DFT results

Crystal, Symmetry, Case, Method, Volume [Å³/atom]
Hf3ZrGe4Sb4, I4mm, pressure: 1 GPa, DFT-HSE06, 20
K4H2O2BrCl, Pm, -, DFT-PBEsol, 21